Mo in Im-3m, Al-H pair (Al on Mo's site and interstitial H), 108-site supercell, 1.81 Å apart, sharing 2 host neighbours, H beside 3 Mo
functional: r²SCAN
remark: not checked against measurements
E_b (positive if bound): 0.037 eV